First-principles data

optB88-vdW gives MgZnO2 in P-4m2 a volume of 12.3 Å³ per atom.